Ti5S4 in I4/m, (110) surface, 19.7 Å film
functional: MS1
remark: doubtful: it includes the strain energy of another functional's geometry
γ_surf: 0.63 J m-2

(11-20) B1 Ga1 Mo2 surface in P63/mmc, #194, thickness t = 6.2 Å
functional: PET-MAD-S 1.6 (machine-learned potential)
γ_surf: 2.87 J m-2